r2SCAN predicts that a (111) slab of TiTa2 [P4_2/mnm] has a surface energy of 2.4 J/m2.
r2SCAN predicts that the (01-18) surface of TiMo3C4 [R3m] has a surface energy of 3.1 J/m2.
r2SCAN predicts that a (20-1) slab of W4B3 [C2/m] has a surface energy of 3.0 J/m2.
r2SCAN+rVV10 gives a (01-13) slab of ZnGeTe2 [P3m1] a surface energy of 0.5 J/m2.
r2SCAN+rVV10 predicts that the (100) surface of MoZn3In8Sn4Sb15Se [Cm] has a surface energy of 0.5 J/m2.
r2SCAN gives a (010) slab of Cr2GeO6 [Pnma] a surface energy of 0.7 J/m2.
r2SCAN predicts that a (010) slab of GaBAs2 [Pna2_1] has a surface energy of 0.8 J/m2.
r2SCAN gives the (110) surface of TlIn16Se7S16 [Pmm2] a surface energy of 0.4 J/m2.
r2SCAN gives a (10-10) slab of Be4Si3BC3N [P6_3mc] a surface energy of 2.0 J/m2.
PBEsol predicts that a (311) slab of W3NiGa2C [Fd-3m] (treated as non-magnetic) has a surface energy of 2.5 J/m2.
r2SCAN predicts that a (11-20) slab of theta-tantalum nitride has a surface energy of 3.5 J/m2.
r2SCAN gives a (11-20) slab of Ta7Fe6 [R-3m] a surface energy of 2.9 J/m2.
r2SCAN gives a (11-21) slab of Ca5Zn12GaSb12 [P-31m] a surface energy of 0.5 J/m2.
r2SCAN predicts that a (113) slab of Ta3VNi2 [Fmm2] has a surface energy of 2.6 J/m2.
r2SCAN gives the (0001) surface of Ta12Nb12Sn7C12 [P-6m2] a surface energy of 0.3 J/m2.
r2SCAN predicts that a (110) slab of ScTi2N3 [I4/mmm] has a surface energy of 1.4 J/m2.